Calculated properties

formula & case & theory & remark & result \\
\hline
amorphous oxide of In and Zn in the atomic ratio 1:1 & O atom (of a hydroxyl; neighbours In at 2.13 Å (which has 6 O), In at 2.24 Å (6 O); H at 0.975 Å; 0.98 Å from the defect) at interstitial H (charge +1; as a hydroxyl; nearest metals In at 2.6 Å, In at 2.6 Å, In at 2.8 Å, Zn at 2.9 Å and Zn at 3.1 Å), spectral broadening 1 eV, measured ZnO peak used as the energy calibration standard & r2SCAN with a full core hole & such values missed their lab check; a learned potential made the glass & X-ray absorption onset E$_{onset}$ at the O K edge (0.25 Mb criterion) 533.05 eV; centre of gravity of the oxygen K-edge X-ray absorption spectrum over 528–548 eV 538.96 eV; energy position E$_{max}$ of the only O K-edge XAS maximum 537.0 eV \\
amorphous In2O3 & hydroxyl's O at interstitial H (charge +1) & r2SCAN with a full core hole & such values missed their lab check; a learned potential made the glass; some sites aren't minima in HSE06; some sites include a lasting rearrangement of the glass & photon energy at which the O K-edge absorption cross-section rises to 0.25 Mb (mean of 29 sites, 1 eV broadening, calibrated on the experimental ZnO peak) 533.21 eV; lowest site-resolved O K-edge NEXAFS onset (29 sites, threshold of 0.25 Mb, spectra broadened by 1 eV and calibrated to the experimental peak of ZnO) 532.54 eV; 29-site maximum of the O K-shell photoabsorption threshold E$_{th}$ (0.25 Mb crossing, 1 eV smearing, calibrated to the experimental ZnO peak position) 534.00 eV; spread (1 s.d.) of the X-ray absorption onset at the oxygen K edge among 29 sites 0.34 eV; photon energy at which the O K-edge absorption cross-section rises to 0.25 Mb (mean of the 6 sites where the absorber is bonded to 2 In, 1 eV broadening, calibrated on the experimental ZnO peak) 532.82 eV; photon energy at which the O K-edge absorption cross-section rises to 0.25 Mb (mean of the 22 sites where the absorber is bonded to 3 In, 1 eV broadening, calibrated on the experimental ZnO peak) 533.30 eV \\
amorphous oxide with a metal composition of In:Ga:Zn = 3:2:1 & O atom (neighbours Ga at 1.82 Å (which has 4 O), In at 2.15 Å (6 O), In at 2.35 Å (6 O), In at 2.52 Å (7 O)), pristine structure from quench run 4, 1 eV line broadening, absolute energy scale set by the measured peak of ZnO & LAK with a full core hole on r2SCAN geometries & such values missed their lab check; a learned potential made the glass & X-ray absorption onset E$_{onset}$ at the O K edge (0.25 Mb criterion) 531.83 eV; centre of gravity of the oxygen K-edge X-ray absorption spectrum over 528–548 eV 538.27 eV; energy position of peak 1 of 3 in the O K-edge X-ray absorption near-edge structure 534.3 eV; O K-edge NEXAFS peak energy (2nd peak out of 3) 538.5 eV; oxygen K-edge NEXAFS peak position (3rd peak out of 3) 542.4 eV \\
amorphous In-Ga oxide (In:Ga = 1:5) & O atom (of a hydroxyl; neighbours Ga at 1.88 Å (which has 5 O), Ga at 1.88 Å (4 O); H at 0.971 Å; 0.97 Å from the defect) at interstitial H (charge +1; as a hydroxyl; nearest metals Ga at 2.4 Å, Ga at 2.5 Å, Ga at 2.7 Å, Ga at 2.7 Å and In at 3.5 Å), 1 eV broadening, energy scale calibrated to ZnO's measured peak & r2SCAN with half a core hole & such values missed their lab check; a learned potential made the glass; includes a lasting rearrangement of the glass & X-ray absorption onset E$_{onset}$ at the O K edge (0.25 Mb criterion) 535.27 eV; centre of gravity of the oxygen K-edge X-ray absorption spectrum over 528–548 eV 540.63 eV; energy position E$_{max}$ of the only O K-edge XAS maximum 539.8 eV \\
amorphous oxide of In and Zn in the atomic ratio 2:1 & O atom (neighbours Zn at 1.97 Å (which has 4 O), In at 2.05 Å (6 O), In at 2.15 Å (5 O), Zn at 2.30 Å (5 O)), pristine structure from quench run 1, 1 eV line broadening, absolute energy scale set by the measured peak of ZnO & r2SCAN with a full core hole & such values missed their lab check; a learned potential made the glass & X-ray absorption onset E$_{onset}$ at the O K edge (0.25 Mb criterion) 531.62 eV; centre of gravity of the oxygen K-edge X-ray absorption spectrum over 528–548 eV 538.21 eV; energy position of peak 1 of 3 in the O K-edge X-ray absorption near-edge structure 533.6 eV; O K-edge NEXAFS peak energy (2nd peak out of 3) 537.2 eV; oxygen K-edge NEXAFS peak position (3rd peak out of 3) 539.4 eV \\
amorphous oxide of Ga and Zn in the atomic ratio 1:1 & O atom (neighbours Ga at 1.83 Å (which has 4 O), Zn at 1.89 Å (4 O), Ga at 1.90 Å (5 O)), pristine structure from quench run 4, 1 eV line broadening, absolute energy scale set by the measured peak of ZnO & r2SCAN with a full core hole & such values missed their lab check; a learned potential made the glass & X-ray absorption onset E$_{onset}$ at the O K edge (0.25 Mb criterion) 532.43 eV; centre of gravity of the oxygen K-edge X-ray absorption spectrum over 528–548 eV 539.03 eV; energy position of peak 1 of 5 in the O K-edge X-ray absorption near-edge structure 534.1 eV; O K-edge NEXAFS peak energy (2nd peak out of 5) 536.6 eV; oxygen K-edge NEXAFS peak position (3rd peak out of 5) 538.2 eV; location of the 4th of 5 maxima in the O K-edge absorption cross-section 540.6 eV \\
amorphous In-Ga oxide (In:Ga = 2:1) & O atom (neighbours In at 2.12 Å (which has 5 O), In at 2.13 Å (5 O), Ga at 2.20 Å (5 O), In at 2.38 Å (6 O); 2.22 Å from the defect) at an O vacancy (charge +2; the missing O was bonded to 4 In; nearest metals In at 2.2 Å, In at 2.3 Å, In at 2.3 Å, In at 2.5 Å and In at 3.6 Å), 1 eV broadening, energy scale calibrated to ZnO's measured peak & r2SCAN with a full core hole & such values missed their lab check; a learned potential made the glass & X-ray absorption onset E$_{onset}$ at the O K edge (0.25 Mb criterion) 531.33 eV; centre of gravity of the oxygen K-edge X-ray absorption spectrum over 528–548 eV 538.07 eV; energy position of peak 1 of 4 in the O K-edge X-ray absorption near-edge structure 532.8 eV; O K-edge NEXAFS peak energy (2nd peak out of 4) 534.4 eV; oxygen K-edge NEXAFS peak position (3rd peak out of 4) 538.3 eV; location of the 4th of 4 maxima in the O K-edge absorption cross-section 544.2 eV \\
amorphous oxide with a metal composition of In:Ga:Zn = 2:3:1 & O atom (neighbours Ga at 1.82 Å (which has 4 O), Ga at 1.91 Å (5 O), In at 2.17 Å (6 O)), pristine structure from quench run 6, 1 eV line broadening, absolute energy scale set by the measured peak of ZnO & LAK with a full core hole on r2SCAN geometries & such values missed their lab check; a learned potential made the glass & X-ray absorption onset E$_{onset}$ at the O K edge (0.25 Mb criterion) 532.57 eV; centre of gravity of the oxygen K-edge X-ray absorption spectrum over 528–548 eV 538.95 eV; energy position of peak 1 of 2 in the O K-edge X-ray absorption near-edge structure 534.0 eV; O K-edge NEXAFS peak energy (2nd peak out of 2) 539.2 eV \\